Computed values

Within r2SCAN+rVV10, Rb2CoS2 (Ibam) (at 300 K) is found to have a median free path (heat carriers) of 17 nm, a median speed (heat carriers) of 1.8 km/s and a median lifetime (heat carriers) of 7.8 ps. CaPdIrO6 (P-31c) (at 300 K) was studied in r2SCAN, where its median free path (heat carriers) equals 35 nm, its median speed (heat carriers) equals 2.6 km/s and its median lifetime (heat carriers) equals 13 ps.